Computed values

Q: What does B3LYP give for Ag2ZnGeSe3S (No. 8) (remark: doubtful: it includes the strain energy of another functional's geometry)?
A: The energy of mixing from Ag2ZnGeS4 and Ag2ZnGeSe4 in the I-42m structure is 3.904 meV/atom.